First-principles data

Task: estimate the PET-OMat-S (machine-learned potential) result for MgCd4S5 (I-4).
Answer: bulk modulus B 54 GPa

Task: estimate the GGA-PBEsol result for a neutral P vacancy (site 2 of 7) in Ga4B3P7 (Cm) (42-atom cell, from the pure elements).
Answer: formation energy E_f 3.09 eV

Q: What does GGA-PBEsol give for an O substitutional on N (O_N) (next to 1 Al and 3 Ga) in Ga3AlN4 (Pmm2, no. 25) (1/16 substitution) (remark: doubtful)?
A: The total spin moment ms of the cell is 0.176 μ_B and the maximum spin magnetic moment on a single atom is 0.004 μ_B.

Task: estimate the GAM result for AgBi2F8 (110) (C2/m, no. 12) (thickness t = 7.0 Å).
Answer: calculated electronic band gap 0.00 eV

Task: estimate the r²SCAN result for a neutral Cl vacancy defect (Vac_Cl) in Rb2AuCl (R-3m, no. 166) (28-atom simulation cell).
Answer: mean outward relaxation of the nearest neighbours around the defect 0.135 Å and largest displacement of a host atom 0.145 Å

Q: What does r²SCAN give for a Hf substitutional on Ta (Hf_Ta) in TiTa2W3 (P4/mmm, no. 123) (1/8 substitution)?
A: The substitutional energy is 0.75 eV.

Q: What does HISS give for IrNi3 (P4/mmm, no. 123) (remark: doubtful: the cells may be in different spin or electronic states, so their differences needn't come from the stated change)?
A: The magnetization M is 0.95 μ_B/atom.

Q: What does PET-OMAD-S (machine-learned potential) give for Ag13In2 (P-1)?
A: The minimum optical phonon frequency ω_min at the Γ point (imaginary modes negative) is 58.82 cm-1.

Task: estimate the r2SCAN+D3(BJ) result for the neutral B interstitial (B_i) in CaPtP (Pmc21, no. 26) (24 atoms per supercell, pure elements as reference).
Answer: formation energy E_f 2.35 eV

Task: estimate the r²SCAN result for KNaTeBr6 (P312, no. 149).
Answer: V/N 36.6 A^3/atom

Q: What does GGA-PBEsol give for CoPtNi2Al2 (110) (P4mm, no. 99) (thickness t = 6.0 Å)?
A: The density of states within about 0.2 eV of the Fermi energy is 0.858 states/eV per atom, the spin polarisation in the vicinity of the Fermi level is -29.92 % and the maximum spin magnetic moment on a single atom is 1.307 μ_B.

Task: estimate the r²SCAN result for LaPd2GeSb (110) (P4/nmm, no. 129) (thickness t = 8.9 Å).
Answer: mean distance to the closest neighbouring atom 2.677 Å, distance between the top and bottom atomic planes of the slab 7.379 Å and shortest interatomic contact 2.436 Å

Task: estimate the GGA-PBEsol result for a Sn substitutional on In (Sn_In) (9-fold site) in CoAuIn3 (P3m1, no. 156) (1/18 substitution).
Answer: substitutional energy 0.02 eV

Q: What does PET-MAD-S 1.6 (machine-learned potential) give for BeCd3Te2Se2 (Cmm2, no. 35)?
A: The Hill-averaged shear modulus GH is 19.38 GPa, the VRH Young's modulus is 51.12 GPa, the maximum phonon frequency at Γ (simulation cell) is 418.0 cm-1, the energy relative to the composition-weighted average of BeCd3Se4 and BeCd3Te4 in their P-43m forms is 19.61 meV/atom, the Poisson's ratio from the Hill-averaged bulk and shear moduli is 0.319 and the isotropic aggregate VP is 3.623 km/s.

Q: What does GGA-PBEsol give for Fe8Ir (I4/mmm, no. 139)?
A: The minimum optical phonon frequency ω_min at the Γ point (imaginary modes negative) is 108.3 cm-1.

Task: estimate the DFT-LDA result for BaSr2AlO (Pmmm).
Answer: density of states within about 0.4 eV of the Fermi energy 0.656 states/eV per atom